DFT results

crystal & symmetry & method & energy of formation [eV/atom] \\
\hline
Ta3Cs2I6Cl3 & No. 148 & rev-vdW-DF2 & -1.06 \\
CuAgCl4 & No. 2 & r²SCAN+D4 & -0.65 \\
GaYF6 & No. 163 & DFT-PBE & -3.34 \\
NaAcF4 & P3 & DFT-r2SCAN & -4.00 \\
W2Ti3O11Cl2 & No. 1 & r²SCAN+rVV10 & -2.68 \\
Mn6Sr2BaN6 & No. 148 & r²SCAN+rVV10 & -0.67 \\
MnCs5S4 & No. 23 & DFT-PBE & -0.98 \\
MgEu4LiN2 & No. 166 & DFT-r2SCAN & -0.66 \\